[r2SCAN ΔSCF on r2SCAN+rVV10 geometries] surface-hydroxylated m-HfO₂(-111) (2.3 OH_t and 2.3 OH_br per nm²), Hf atom (in C9H17HfN2O3; bonded to 2 N and 3 C, and to 2 O of the surface) of the adsorbed product of the step O-Hf(C5H5)(NMe2)2* + O3 → O-Hf(NMe2)2(C5H5O3)* (earlier: HfCp(NMe2)3 binds at O-H and loses NMe2 as HNMe2), coverage = 0.76/nm2 (remark: its lab check passed, but had no case like this; its calibration, in a metal, may not carry over; the product may have lower forms; less sure for a transition metal in a compound): binding energy Eb of the hafnium 4f7/2 level with respect to the vacuum level of the surface without adsorbates (calibrated to one measured line) = 20.76 eV
[ωB97M-V/SMD//B3LYP-D4] the aqueous cleavage of the Ge-Si bond of GeH(SiH3)(OH)-SiH3 (a cluster model of SiGe) by OH⁻, 3 further explicit waters, etchant at 1 mol/L, associative path (remark: this method missed its lab check): Eel(reactant complex) − Eel(separated reactants) = -49.2 kJ/mol, ΔEel(separated reactants → TS1, Ge–O formation + H transfer) = -24.2 kJ/mol, electronic energy of the first intermediate (adduct) relative to the separated reactants = -40.8 kJ/mol, electronic energy ΔE of the second TS (rupture of the Ge–Si bond) measured from the separated reactants = 17.1 kJ/mol, Eel(INT2, bond cleaved, new group on the center) − Eel(separated reactants) = 6.9 kJ/mol, ΔEel of the H-transfer transition state TS3 vs. separated reactants = 37.2 kJ/mol
[TASK on r2SCAN+rVV10 geometries] 2H-WS2 (P63/mmc) with Ta on 2% of the W sites (3.7×10²⁰ cm⁻³), bulk layered crystal, periodic array of neutral dopants, at the undoped r2SCAN+rVV10 lattice, no spin-orbit coupling (remark: the same calculation in HSE06 missed its lab check): theoretical doping-induced change in the separation of the host-like conduction and valence band edges = -0.034 eV
[PBE0-D3(BJ)/SMD//B3LYP-D4] oxidative attack by aqueous H₂SO₅ on the Ge–H bond of the Ge model cluster GeH(GeH₃)₂-H, one-step oxidation mechanism, with 3 additional explicit waters, etchant as a preformed complex at 1 M (remark: this method missed its lab check; B3LYP-D4 and ωB97M-V disagree, so the saddle may be misplaced; ωB97M-V's barriers for Ge and SiGe are far above those from measured etch rates): largest free energy barrier at 25 °C measured from the reactants or any preceding minimum = 90.5 kJ/mol, per-bond log10 TST rate (rate in s⁻¹) for 1 M preassociated etchant at T = 25 °C = -3.1
[LDA on r2SCAN+rVV10 geometries] substrate-free HfO₂ film with a thickness of 6 cation layers, cut parallel to the (001) plane of the polar Pca21 crystal, polar direction c, 1×2 lateral cell, positive face capped with 2 OH⁻ and negative face with 2 H⁺, 2 Lu atoms on the Hf sublattice and 1 vacant O site per 52 Å² cell, dopants confined to the outermost cation layer of the negative-polarity face (remark: not checked against measurements): solution energy (taking up bixbyite Lu2O3 and giving off monoclinic HfO2) = -0.383 eV per Lu
[r2SCAN+rVV10 + harmonic transition-state theory on rescaled r2SCAN geometries and vibrations] trinickel silicide (Ni₃Si) (Pm-3m, cubic), B diffusing interstitially, P_B₂H₆ = P_H₂ = 1 bar, hypothetical dilute solution with compound formation suppressed (remark: not checked against measurements; beyond the dilute limit, so only a formal value): common logarithm of the permeability coefficient in atoms per metre per second at 400 °C = 10.5, common logarithm of the permeability coefficient in atoms per metre per second at 800 °C = 17.1
[CCSD(T)//ωB97X-D3(BJ)] ionizing collision of an electron with a free MoOS₂ molecule producing MoS₂ + O⁺ + 2e (remark: not checked against measurements; some of this molecule's thresholds have a large triples correction): thermochemical reaction threshold ΔE(0 K) = 19.48 eV
[r2SCAN+rVV10] Mo(111)/w-AlN(0001)/Mo(111) capacitor in short circuit, 8-cation-layer monodomain film, abrupt interfaces, body-centered cubic molybdenum strained to match (remark: not checked against measurements): algebraically smaller principal strain of the electrode made commensurate with the film (compression negative) = 4.7 %, first principal strain ε1 of the electrode lattice-matched to the film (tension positive) = 4.7 %
[LAK on r2SCAN geometries] amorphous Ga-Zn oxide (Ga:Zn = 5:1), Ga atom (bonded to 4 O; 3.34 Å from the defect) at an O vacancy (charge 0; the missing O was bonded to 2 Ga and 1 Zn; nearest metals Ga at 1.6 Å, Ga at 1.8 Å, Zn at 2.5 Å, Ga at 3.0 Å and Ga at 3.3 Å) (remark: such values missed their lab check; a learned potential made the glass): ⁷¹Ga QCC (C_Q) = -7.9 MHz
[transition-state theory with Eckart tunneling on r2SCAN-D4//ωB97X-D3(BJ)] gas-phase formation of Ti(HCOO)F₃ and HF from TiF₄ and HCOOH by protonolysis (remark: the same calculation in ωB97M-V missed its lab check on rates): log₁₀ of the rate coefficient in cm³ molecule⁻¹ s⁻¹ at 100 °C in the high-pressure limit = -17.2, log₁₀ of the rate coefficient in cm³ molecule⁻¹ s⁻¹ at 200 °C in the high-pressure limit = -16.4, log₁₀ of the rate coefficient in cm³ molecule⁻¹ s⁻¹ at 300 °C in the high-pressure limit = -15.9, log₁₀ of the rate coefficient in cm³ molecule⁻¹ s⁻¹ at 400 °C in the high-pressure limit = -15.5
[r2SCAN+rVV10//rev-vdW-DF2] reaction RuH2(PF3)4(g) → Ru(s) + 4 PF3(g) + H2(g) (remark: this method missed its lab check, putting depositions too far uphill): ΔE_rxn (electronic) = 3.19 eV, ΔG_rxn (200 °C, each gas at 1 bar) = 0.02 eV, ΔG_rxn (300 °C, each gas at 1 bar) = -0.58 eV, ΔG_rxn (400 °C, each gas at 1 bar) = -1.17 eV
[HSE06-D3(BJ)//r2SCAN+rVV10 with a ωB97M-V cluster correction] (0001) surface of β-Si₃N₄ terminated by NH₂ (6.0 nm⁻²) and NH (6.0 nm⁻²), etch step (*N)2(*NH)Ge(NH2) + HF(g) → (*N)2(*NH)GeF + NH3(g) (HF replacing NH2; Ge in place of the reacting Si atom), 1.50 nm² supercell (remark: not checked against measurements): ΔE_ads prior to reaction (< 0 when bound) = -0.67 eV, E(separated products) − E(separated reactants) = -0.57 eV, reaction energy before product desorption (relative to isolated reactants) = -0.88 eV, desorption energy of the gas-phase product = 0.32 eV
[scalar-relativistic r2SCAN] pair of neutral Y and Os atoms in vacuum, lowest state found, repulsive part of V(R), classical collision of moving Os with stationary Y, lab-frame projectile energy (remark: not checked against measurements): Sn(E = 314 eV) = 650 eV Å², Sn(E = 942 eV) = 1320 eV Å², Sn(E = 3140 eV) = 2590 eV Å², Sn(E = 9419 eV) = 4320 eV Å²
[r2SCAN-D4//ωB97X-D3(BJ)] gas-phase DEA pathway of Mo(C₄H₆)(CO)₂ with Mo(C₄H₆)(CO)⁻ as the ionic fragment and CO as the neutral fragment, ligand: butadiene (remark: not checked against measurements; a ground state's spin is unsure): thermochemical reaction threshold ΔE(0 K) = 1.23 eV
[ωB97X-D3(BJ)] gaseous PdF4, name: palladium tetrafluoride: Pd–F distance (center to ligand) = 1.836 Å, F-Pd-F bond angle (min.) = 92 °, ∠(F–Pd–F)_max = 159 °
[scalar-relativistic MP2] an isolated pair of neutral S and Pt atoms, lowest electronic state found, classical scattering by the repulsive part of the potential, by centre-of-mass energy (remark: not checked against measurements): transport cross section at 100 eV = 3.95 Å², transport cross section at 300 eV = 2.56 Å², transport cross section at 1000 eV = 1.39 Å²
[harmonic transition-state theory on r2SCAN+rVV10//rev-vdW-DF2] reaction Cu(cod)* → Cu(cyclo[CCH2CH2CHCHCH2CH2CH])* + H* on Al-terminated θ-CuAl2(001), cod: 1,5-cyclooctadiene (remark: the same calculation in rev-vdW-DF2 missed its lab check on barriers): log10(k1/s⁻¹), forward step, T = 200 °C = 2.0, log10(k1/s⁻¹), forward step, T = 300 °C = 4.0, log10(k1/s⁻¹), forward step, T = 400 °C = 5.5
[PBEsol on r2SCAN+rVV10 geometries] Ti in place of Hf at the 180° domain wall on (100) in polar orthorhombic (Pca21) HfO2, with the tetragonal pattern kept and the polar layers in register, charge 0, defect at (0, 0, 0) of the non-polar parent's cell, one defect per 51 Å² of wall, wall moving with oxygen staying in its cation tetrahedron (remark: not checked against measurements; the fixed cell favours places midway through a step; depends on the cell's width): Ea for the wall step through the defect, easier direction = 0.331 eV, energy barrier for the domain wall to step through the defect in the harder direction = 0.332 eV, highest overall energy barrier for domain-wall motion past the defect in the easier direction = 0.441 eV, overall energy barrier for the domain wall to pass the defect, harder direction = 0.442 eV
[LAK on r2SCAN geometries] SnO2 (P42/mnm) with H on 1.56% of the O sites (8.6×10²⁰ cm⁻³), periodic array of neutral dopants, at the undoped r2SCAN lattice, no spin-orbit coupling (remark: the same calculation in HSE06 missed its lab check): optical effective mass along the c axis (undoped host, rigid bands, same electron concentration) = 0.335 m0, optical effective mass perpendicular to the c axis (undoped host, rigid bands, same electron concentration) = 0.409 m0
[PBEsol] perovskite-phase SrSnO₃, coherent (001) layer, biaxial misfit strain um = +3%, single Pnma domain, pseudo-cubic axes ordered a ≤ b, strain-clamped response at 0 K (remark: not checked against measurements): average total (electronic + ionic) dielectric constant = 19.7, zero-frequency dielectric constant for E ⊥ film plane = 17.0, static relative permittivity along the a axis = 21.1, b-axis static k value = 21.1, static permittivity εc = 17.0
[ωB97M(2)//PBE0-D3(BJ)] gas-phase reaction SiF3(OH) → SiF3 + OH (remark: not checked against measurements): enthalpy of bond dissociation at 298 K = 578.3 kJ/mol
[r2SCAN-D4//ωB97X-D3(BJ)] gaseous BCl2(NHtBu), name: (tert-butylamino)dichloroborane (remark: not checked against measurements; the ion is at best metastable): vertical detachment energy (VDE) of the anion = 1.24 eV
[scalar-relativistic ωB97M-V] pair of neutral P and W atoms in vacuum, head-on approach along the lowest potential curve found, at the stated c.m. energy (remark: not checked against measurements; lacks spin-orbit coupling, which matters here): minimum interatomic separation R_min in a collision at 1 eV = 1.678 Å, minimum interatomic separation R_min in a collision at 3 eV = 1.624 Å, minimum interatomic separation R_min in a collision at 10 eV = 1.495 Å, minimum interatomic separation R_min in a collision at 30 eV = 1.301 Å, minimum interatomic separation R_min in a collision at 100 eV = 1.041 Å, minimum interatomic separation R_min in a collision at 300 eV = 0.806 Å
[r2SCAN+rVV10] 180° polarization domain wall on (10-10) in wurtzite-structure ZnS, zigzag IDB* between domains of opposite polarity (remark: not checked against measurements): domain wall energy per unit area = 170.7 mJ/m², domain-wall motion barrier per unit wall area = 250.1 mJ/m², lattice depinning field of the domain wall moving as a whole, 0 K = 25 MV/cm, ΔP between the adjacent domains = 128.5 μC/cm2